Computed values

We ran DFT (PBEsol) on YSe (yttrium monoselenide) in Immm, #71 and found that its near-Fermi-level density of states (DOS, window half-width ≈ 0.4 eV) is 0.473 states/eV per atom, its direction-averaged Drude plasma frequency is 6.531 eV and its direction-averaged resistivity scaling figure of merit (ρ0λ) is 10.47 10⁻¹⁶ Ω m². When a neutral vacancy on the Al sublattice in GaAlPSb in R3m, #160 (28-atom supercell, -2.25% in-plane biaxial strain, (0001)-oriented in the ordered crystal's frame) is calculated with r2SCAN meta-GGA, the near-Fermi-level density of states (DOS, window half-width ≈ 0.4 eV) is 0.136 states/eV per atom. We ran DFT-LDA on P substituting for Te in a sheet of CuTe (12.5% P) and found that its near-Fermi-level density of states (DOS, window half-width ≈ 0.4 eV) is 0.368 states/eV per atom. We ran LAK on a Sb substitutional on Si (next to 4 Sn) in Sn₂GeSi in P3m1, #156 (1 of 8 replaced) and found that its near-Fermi-level density of states (DOS, window half-width ≈ 0.4 eV) is 0.170 states/eV per atom.